Calculated properties

Calculations on Sr2Pd5As2 (P4/mmm, #123) with r²SCAN yield a nearest-neighbour Pd–As distance of 2.44 Å and a nearest-neighbour Sr–Pd distance of 3.00 Å. Calculations on potassium hexafluorophosphate (KPF6) (Fm-3m, #225) with r²SCAN yield a nearest-neighbour P–F distance of 1.62 Å and a nearest-neighbour K–F distance of 2.63 Å.